freestanding (101)-oriented tetragonal Hf$_{0.5}$Zr$_{0.5}$O$_{2}$ (P42/nmc) thin film with a thickness of 8 cation layers, indices defined for lattice constants 3.6, 3.6, 5.2 Å, hafnium and zirconium occupying alternate planes, double-sided adsorption with 4 H$_{2}$O per side in a 45 Å² cell / r2SCAN+rVV10 (remark: not checked against measurements) / average metal–oxygen bond distance for surface O bonded to 3 cations 2.08 Å / average net atomic charge (Bader) of surface oxygen with 3 cation neighbors -1.29 e / average metal–oxygen bond distance for surface O bonded to 4 cations 2.24 Å / average net atomic charge (Bader) of surface oxygen with 4 cation neighbors -1.33 e / mean metal–ligand bond length of surface OH species attached to 1 metal centre 2.12 Å / average Bader charge of surface OH bonded to 1 cation -0.70 e
slab model of the monoclinic HfO$_{2}$ (111) surface (P21/c, free-standing, 8 cation layers), H$_{2}$O adsorbed on both faces, 4 per 49 Å² on each / r2SCAN+rVV10 (remark: not checked against measurements) / average metal–oxygen bond distance for surface O bonded to 3 cations 2.10 Å / average net atomic charge (Bader) of surface oxygen with 3 cation neighbors -1.31 e / average metal–oxygen bond distance for surface O bonded to 4 cations 2.17 Å / average net atomic charge (Bader) of surface oxygen with 4 cation neighbors -1.34 e / mean metal–ligand bond length of surface OH species attached to 1 metal centre 2.11 Å / average Bader charge of surface OH bonded to 1 cation -0.69 e
Pca2_1 ZrO$_{2}$ (011) slab in vacuum (8 cation layers), c as the polar axis, unpassivated, surface polarity assigned as cleaved / r2SCAN+rVV10 (remark: not checked against measurements; the film left that phase as it relaxed, and what it became depends on the search) / average bond length of 3-fold coordinated O at the positive polar surface 2.16 Å / mean net Bader charge of O coordinated to 3 metal atoms at the positive polar face -1.32 e
a free-standing (01-11) film of 8 cation layers cut from hexagonal (P-3m1) La2O3, indexed on a 3.9 × 3.9 × 6.1 Å cell, bare / r2SCAN+rVV10 (remark: not checked against measurements) / average metal–oxygen bond distance for surface O bonded to 3 cations 2.34 Å / average net atomic charge (Bader) of surface oxygen with 3 cation neighbors -1.37 e / average metal–oxygen bond distance for surface O bonded to 4 cations 2.35 Å / average net atomic charge (Bader) of surface oxygen with 4 cation neighbors -1.34 e / average metal–oxygen bond distance for surface O bonded to 5 cations 2.70 Å / average net atomic charge (Bader) of surface oxygen with 5 cation neighbors -1.44 e
wurtzite ZnO (0001) slab model (space group P63mc, 4 cation layers, no substrate), 2×2 cell, with 1 × (O²⁻ added on the positive face and O²⁻ taken off on the negative face) per 36 Å² cell / r2SCAN+rVV10 (remark: not checked against measurements) / mean bond distance from O to its 3 nearest-neighbor cations at the surface the polarization points away from 1.87 Å / average net Bader charge of O with 3 cation neighbors at the P− surface -1.20 e
free-standing α-Al$_{2}$O$_{3}$(01$\bar{1}$2) slab (corundum, R$\bar{3}$c) with 6 cation layers, hkl relative to a 4.8 Å × 4.8 Å × 13.0 Å cell, unpassivated / r2SCAN+rVV10 (remark: not checked against measurements) / average metal–oxygen bond distance for surface O bonded to 3 cations 1.84 Å / average net atomic charge (Bader) of surface oxygen with 3 cation neighbors -1.65 e / average metal–oxygen bond distance for surface O bonded to 4 cations 1.93 Å / average net atomic charge (Bader) of surface oxygen with 4 cation neighbors -1.68 e
a free-standing (110) film of 12 cation layers cut from cubic (fluorite, Fm-3m) CeO2, bare / r2SCAN+rVV10 (remark: not checked against measurements) / average metal–oxygen bond distance for surface O bonded to 3 cations 2.31 Å / average net atomic charge (Bader) of surface oxygen with 3 cation neighbors -1.16 e